BeZn2SeTeS [Cm] by PET-OMat-S (machine-learned potential) => formation energy -0.63 eV per atom
BaAu2P2 [I4/mmm] by DFT (r2SCAN) => formation energy -0.52 eV per atom
cubic Zn2PtZr [F-43m, no. 216] by DFT (r2SCAN) => formation energy -0.66 eV per atom
GaAlP2 [P-4m2] by DFT (PBEsol) => formation energy -0.49 eV per atom
tetragonal CuTiHf [I4mm, no. 107] by DFT (PBEsol) => formation energy -0.13 eV per atom
rhombohedral Pd3Pt5 [R-3m, no. 166] by PET-MAD-S 1.6 (machine-learned potential) => formation energy -0.06 eV per atom
orthorhombic ordered W0.5Mo0.5Pt [Pmm2, no. 25] by MACE-MPA-0 (machine-learned potential) => formation energy -0.29 eV per atom
tetragonal Ni2MoHfGe4 [P4mm, no. 99] by hybrid DFT (HSE06) => formation energy -0.35 eV per atom